First-principles data

formula & symmetry & theory & enthalpy of formation [eV per atom] \\
\hline
tetragonal Bi2PdO4 & P4/ncc, No. 130 & r²SCAN & -1.10 \\
orthorhombic K2EuWO4(PO4) & Ibca, No. 73 & r²SCAN & -2.67 \\
orthorhombic CuIn3Sb2Te2 & Cmm2, No. 35 & r2SCAN+rVV10 & -0.24 \\
rhombohedral Ti11HgB24 & R-3m, No. 166 & r²SCAN & -0.87 \\